When an atomically thin sheet of Br1 Cu1 is calculated with DFT-LDA, the electron affinity is 3.48 eV.
We ran DFT (PBE) on an atomically thin sheet of S2 Sn1 and found that its electron affinity is 5.23 eV.